Q: What does rev-vdW-DF2 give for the band of the Si-O stretch of OH bonded to Si (mixed with the motion of the slab's own bonds; one mode per cell) at the reacting site after the step O-H* + GaMe3 → O-GaMe2* + CH4 on (101)-oriented alpha-cristobalite SiO$_2$ with 4.9 Q3 Si-OH surface sites per nm² (cell area 1.6 nm²) (remark: such values missed their lab check in r2SCAN+rVV10; the product may have lower forms)?
A: The harmonic wavenumber is 890 1/cm.

Q: What does rev-vdW-DF2 give for the band of the antisymmetric deformation of CH3 bonded to Si (2 modes per cell) at the reacting site after the step N-H* + SiMe2(NMe2)2 → N-SiMe(NMe2)2* + CH4 on (0001) surface of β-Si$_3$N$_4$ bearing 6.0 NH$_2$ and 6.0 NH per square nanometer (cell area 1.5 nm²) (remark: such values missed their lab check in r2SCAN+rVV10; the product may have lower forms)?
A: The intensity-weighted band center in the harmonic approximation is 1414 1/cm.

Task: estimate the rev-vdW-DF2 result for the band of the skeletal bend at CH bonded to two C and Hf (mixed with the skeletal bend at Hf bonded to six C and four O; bend of CH bonded to two C and Hf; the higher in wavenumber of 2 such; one mode per cell) at the reacting site after the step O-H* + Hf(MeCp)2Me(OMe) → O-Hf(MeCp)2(OMe)* + CH4 on hydroxylated α-Al2O3(0001), with 15.3 bridging OH per nm² (1.4 nm² cell) (remark: such values missed their lab check in r2SCAN+rVV10; the product may have lower forms).
Answer: harmonic wavenumber 845 1/cm

Q: What does r2SCAN+rVV10 give for the band of the Si-H stretch of SiH bonded to three Si (one mode per cell) at the reacting site after the step GeH4(g) → GeH3* + H* (at two bonded surface atoms (bare Si and bare Si)) on otherwise H-covered Si(110) (1.3 nm² cell) (remark: the product may have lower forms)?
A: The harmonic wavenumber is 2143 1/cm, the anharmonic frequency (Morse estimate) is 2063 1/cm and the harmonic freq. (deuterated, H → D) is 1541 1/cm.